First-principles data

Cr₂AlB₂ MAB phase; PBEsol; density of states within about 0.2 eV of the Fermi energy: 0.490 states/eV per atom
Pd2AuAgSn4 (space group P-3m1); PBEsol; density of states within about 0.2 eV of the Fermi energy: 0.365 states/eV per atom
orthorhombic RuB₂, (110) surface, 9.7 Å thin film; LDA; density of states within about 0.2 eV of the Fermi energy: 0.361 states/eV per atom
Zr2ZnAl (space group Amm2); r²SCAN; density of states within about 0.2 eV of the Fermi energy: 0.959 states/eV per atom; ⟨vF⟩: 3.351 10⁵ m/s